First-principles data

Crystal	Space group	System	Method	Remark	Result
Ni8Pt8B	I4/mmm	(111) surface, slab: large	DFT-r2SCAN	-	adsorption energy of H2O by r2SCAN -0.67 eV; adsorption energy of NH3 by r2SCAN -1.23 eV; adsorption energy of H2O less that of NH3 by r2SCAN 0.55 eV
Cd2In2Se5	R3m, rhombohedral	-	r2SCAN+rVV10	-	formation energy -0.68 eV/atom
CeSn3O8	P2/c, monoclinic	-	DFT-r2SCAN	-	theoretical least direct gap 2.38 eV
(31-2)-oriented Ni5Zn3GaAs surface	Cm, monoclinic	-	DFT-r2SCAN	on the first side of (31−2), next to Ni	barrier to splitting adsorbed H2 in r2SCAN 0.06 eV; energy of H2's fragments side by side in r2SCAN -0.93 eV